In2AlP2As in P3m1 by DFT-r2SCAN => bulk elastic modulus 70 GPa